Computed values

PET-MAD-S 1.6 (machine-learned potential) predicts that a neutral Ir vacancy in IrRhAl2 [P4/mmm] (32-atom cell, from the pure elements) has a formation energy E<sub>f</sub> of 1.72 eV.
r2SCAN gives neutral V<sub>N</sub> (next to 5 Hf and 1 Zr) in tetragonal ordered Hf<sub>0.8</sub>Zr<sub>0.2</sub>N [I4/m] (relative to the pure elements, supercell of 30 atoms) a formation energy E<sub>f</sub> of 3.65 eV.
PBE gives neutral V<sub>C</sub> in trigonal Nb<sub>6</sub>CN<sub>2</sub> [P-3m1] (relative to the pure elements, supercell of 36 atoms) (remark: doubtful: it includes the strain energy of another functional's geometry) a formation energy E<sub>f</sub> of 2.67 eV.
PBE predicts that neutral F<sub>i</sub> in trigonal Si<sub>2</sub>CGe [P3m1] (relative to the pure elements, supercell of 36 atoms) (remark: doubtful: it includes the strain energy of another functional's geometry) has a formation energy E<sub>f</sub> of -2.45 eV.
PBE+rVV10L predicts that neutral Ta<sub>Nb</sub> in tetragonal ordered Ta<sub>0.5</sub>Nb<sub>0.5</sub>Te<sub>4</sub> [P422] (relative to the pure elements, supercell of 40 atoms) (remark: doubtful: it includes the strain energy of another functional's geometry) has a formation energy E<sub>f</sub> of 0.38 eV.
r2SCAN predicts that neutral V<sub>O</sub> (site 1 of 3) in orthorhombic ordered Ge<sub>0.25</sub>Si<sub>0.75</sub>O<sub>2</sub> [Cmmm] (relative to the pure elements, supercell of 24 atoms) (remark: doubtful) has a formation energy E<sub>f</sub> of 6.91 eV.
PBEsol gives neutral Cd<sub>Zn</sub> (site 1 of 2) in trigonal ordered Cd<sub>0.25</sub>Hg<sub>0.25</sub>Zn<sub>0.5</sub>S [P3m1] (in-plane strain: +2.4% biaxial, plane: (0001), cell size: 32 atoms, μ<sub>i</sub> = μ<sub>i</sub>(pure element)) a formation energy E<sub>f</sub> of 0.18 eV.
PET-OMat-S (machine-learned potential) predicts that a neutral Ge-on-Si antisite in Mg4SiGe [R-3m] (under +1.6% of biaxial strain in the (0001) plane ({111} on the underlying cubic axes), 24-atom cell, from the pure elements) has a formation energy E<sub>f</sub> of -0.38 eV.
r2SCAN predicts that neutral V<sub>S</sub> (next to 3 Re) in rhombohedral MoRe<sub>3</sub>S<sub>4</sub>Te<sub>4</sub> [R3m] (relative to the pure elements, supercell of 24 atoms) (remark: doubtful: it includes the strain energy of another functional's geometry) has a formation energy E<sub>f</sub> of 3.99 eV.
PBEsol predicts that neutral V<sub>Pt</sub> (site 2 of 2) in tetragonal Fe<sub>12</sub>Pt<sub>3</sub>Pd [I4/mmm] (relative to the pure elements, supercell of 32 atoms) has a formation energy E<sub>f</sub> of 3.13 eV.
r2SCAN gives a neutral Pb vacancy (site 2 of 2) in CsTlPb2F6 [R3] (30-atom cell, from the pure elements) (remark: doubtful: it includes the strain energy of another functional's geometry) a formation energy E<sub>f</sub> of 4.16 eV.
LDA gives neutral Pt<sub>i</sub> in trigonal TaPtSe<sub>4</sub> [P-3m1] (relative to the pure elements, supercell of 24 atoms) (remark: doubtful: it includes the strain energy of another functional's geometry) a formation energy E<sub>f</sub> of 0.52 eV.
LDA predicts that a neutral O vacancy in cubic La2O3 [Ia-3] (40-atom cell, La-rich) (remark: doubtful: it includes the strain energy of another functional's geometry) has a formation energy E<sub>f</sub> of 0.56 eV.
PBE+D3(BJ) gives neutral V<sub>Si</sub> in tetragonal silicon disulfide [I-42d] (supercell size: 30 atoms, chemical potential limit: Si-rich) (remark: doubtful: it includes the strain energy of another functional's geometry) a formation energy E<sub>f</sub> of 4.41 eV.
PET-OMat-S (machine-learned potential) predicts that a neutral Ge vacancy (site 8 of 8) in SnSi3Ge4 [Cm] (48-atom cell, from the pure elements) has a formation energy E<sub>f</sub> of 0.02 eV.
PBEsol gives neutral V<sub>In</sub> (6-fold site) in triclinic ordered InGa<sub>0.5</sub>Al<sub>0.5</sub>O<sub>3</sub> [P1] (relative to the pure elements, supercell of 30 atoms) (remark: doubtful) a formation energy E<sub>f</sub> of 6.95 eV.
r2SCAN predicts that neutral V<sub>Ge</sub> (next to 3 Fe and 6 Sc) in trigonal ScFeGe [P31m] (relative to the pure elements, supercell of 27 atoms) (remark: doubtful: it includes the strain energy of another functional's geometry) has a formation energy E<sub>f</sub> of 3.54 eV.
PBEsol predicts that neutral V<sub>N</sub> (site 3 of 6) in monoclinic ScGa<sub>2</sub>Al<sub>3</sub>N<sub>6</sub> [Cm] (relative to the pure elements, supercell of 36 atoms) has a formation energy E<sub>f</sub> of 5.01 eV.
PBE predicts that neutral V<sub>Nb</sub> (site 2 of 2) in monoclinic HfTa<sub>2</sub>Nb<sub>2</sub>C<sub>5</sub> [Cm] (relative to the pure elements, supercell of 30 atoms) has a formation energy E<sub>f</sub> of 4.65 eV.
LDA predicts that neutral Ru<sub>Rh</sub> in hexagonal Ru<sub>3</sub>Rh [P-6m2] (supercell size: 36 atoms, chemical potential limit: Ru-rich) (remark: doubtful: it includes the strain energy of another functional's geometry) has a formation energy E<sub>f</sub> of 0.02 eV.
rev-vdW-DF2 gives a neutral Te vacancy (site 3 of 4) in WMo3Te8 [Imm2] (24-atom cell, from the pure elements) a formation energy E<sub>f</sub> of 2.90 eV.
TPSS predicts that a neutral In vacancy in YInO3 [R32] (30-atom cell, from the pure elements) (remark: doubtful: it includes the strain energy of another functional's geometry) has a formation energy E<sub>f</sub> of 8.57 eV.
PET-OMat-S (machine-learned potential) predicts that neutral As<sub>Al</sub> (site 3 of 6) in monoclinic GaAl<sub>6</sub>As<sub>7</sub> [Cm] (relative to the pure elements, supercell of 42 atoms) has a formation energy E<sub>f</sub> of 2.13 eV.
PET-OMat-S (machine-learned potential) gives neutral N<sub>C</sub> (site 2 of 2) in rhombohedral Ti<sub>4</sub>C<sub>3</sub>N [R-3m] (relative to the pure elements, supercell of 32 atoms) a formation energy E<sub>f</sub> of -2.07 eV.